Calculated properties

Calculations on orthorhombic MgRuO4 (space group Pnc2, no. 30) (at 600 K) with r2SCAN meta-GGA yield a frequency below which heat is carried in 100 nm grains (50%) of 107 cm-1 and a frequency below which heat is carried in 100 nm grains (90%) of 272 cm-1.
With r²SCAN+SOC, we obtain for conduction-band electrons in rhombohedral K2BaCr2O8 (space group R-3m, no. 166) a Seebeck coefficient at 300 K (doping 1e+18 per cm³) of -743 μV/K, a Seebeck coefficient at 300 K (doping 1e+19 per cm³) of -544 μV/K, a Seebeck coefficient at 300 K (doping 1e+20 per cm³) of -347 μV/K and a Seebeck coefficient at 300 K (doping 1e+21 per cm³) of -154 μV/K.
With r2SCAN meta-GGA, we obtain for orthorhombic KBeP3O9 (space group P2_12_12_1, no. 19) a mean phonon frequency (K) of 108 cm-1, a mean phonon frequency (Be) of 667 cm-1, a mean phonon frequency (P) of 645 cm-1 and a mean phonon frequency (O) of 539 cm-1.
With r²SCAN+SOC, we obtain for Zn2OSe (space group I-42d) (remark: The undoped crystal's own electrons and holes change the coefficient by 10 μV/K or more up to 10¹⁸ per cm³ at 900 K, and the second set's often at heavier doping and lower temperature too. Those values hang on the gap, and on giving electrons and holes the same relaxation time. r2SCAN usually makes a gap too narrow. HSE06 gives these bands a gap of 1.80 eV) a undoped conductivity over relaxation time (900 K) of 0.012 ×10¹⁸ per Ω m s.